First-principles data

[TASK] O interstitial near the amorphous ZrO2/amorphous Al2O3 interface, d = 5.3 Å from interface 1 into a-ZrO2, bonding: 3 Zr (q = +2), 3 Zr (q = -2) (remark: one site in one model; a metastable level in HSE06; the glass itself may hold the carrier; the defect moves or rebonds away from this site; not converged with the cell's size; its depth differs with its charge; the same calculation in HSE06 missed its lab check): E(+2/+1) − E_V, with E_V of amorphous ZrO2 = 0.31 eV
[r2SCAN] an O vacancy near the interface of amorphous ZrO2 on amorphous SiO2, 1.4 Å into the amorphous SiO2 from interface 2, at a site bonded to 2 Si + 1 Zr (remark: one site in one model; a metastable level in HSE06; the same calculation in HSE06 missed its lab check): E(+2/+1) − E_V, with E_V of amorphous ZrO2 = 3.32 eV, E(+1/0) − E_V, with E_V of amorphous ZrO2 = 2.38 eV